Mo at the Σ5 (210)[001] symmetric tilt grain boundary in fcc Cu, substituting for Cu, 1.17 solute atoms per nm² by r2SCAN => shortest molybdenum-copper distance 2.64 angstrom, Bader charge of the Mo solute 0.62 e, grain boundary expansion relative to the clean boundary, measured along the boundary normal 0.06 angstrom